{"compound": "(201̄)-oriented antimony trisulfide surface", "space_group": "C2/m", "system": "outermost layer Sb, subsurface Sb and S, from the bulk band edges", "method": "r2SCAN+rVV10", "conduction band minimum below the vacuum level [eV]": 3.98}
{"compound": "(100)-oriented HoCu₄Ag surface", "space_group": "F4̄3m", "system": "outermost layer a half layer of Ag, subsurface 2 Cu", "method": "r²SCAN", "mean tensile surface stress (τ11 + τ22)/2 [N/m]": 0.8}
{"compound": "LaSb₅O₁₂", "space_group": "R3̄m", "system": "Cl substitutional on O, 18h site at (0.13, 0.87, 0.72)", "method": "r2SCAN with HSE06 band edges", "ZPL energy for hole capture by the -1 charge state [eV]": 3.27, "Franck-Condon shift dFC for capture of a hole by a center of charge -1 [eV]": 1.23, "average phonon energy for hole capture in charge state -1 [meV]": 51, "classical hole capture barrier from the configuration coordinate diagram (initial charge -1) [eV]": 0.84, "peak photon energy emitted if hole capture by the -1 charge state is radiative [eV]": 2.03, "emission FWHM at 300 K for hole capture in charge state -1 [eV]": 0.68}
{"compound": "(111)-oriented C₉H₇NaO₇ surface", "space_group": "P1̄", "system": "outermost layer H, subsurface H (out of HO), NaC₂, O (out of HO) and O, from the bulk band edges", "method": "r2SCAN+rVV10", "ionization potential (IP) [eV]": 6.17}